At the MACE-MPA-0 (machine-learned potential) level, CsCuCl2 [P4/nmm] shows a ΔEf of -1.25 eV/atom.
According to LDA, Sr2MgZn [R3m] (remark: doubtful: it relaxed to a cell whose proportions differ from the given one's by over 8%) has a ΔEf of -0.04 eV/atom.
At the HSE06 level, Mg2CdZnSe4 [P-4m2] (remark: doubtful: it includes the strain energy of another functional's geometry) shows a ΔEf of -1.11 eV/atom.
At the HSE06 level, ScAl2N3 [Imm2] shows a ΔEf of -1.50 eV/atom.
According to r2SCAN, Hf2TaV3C4 [C2] has a ΔEf of -0.78 eV/atom.
At the MACE-MPA-0 (machine-learned potential) level, V4InZnC2 [P-6m2] shows a ΔEf of -0.39 eV/atom.
According to HSE06, CsKZnSiTe4 [I222] has a ΔEf of -0.71 eV/atom.
According to PBEsol, Mg4TeSe3 [Pm-3m] has a ΔEf of -1.11 eV/atom.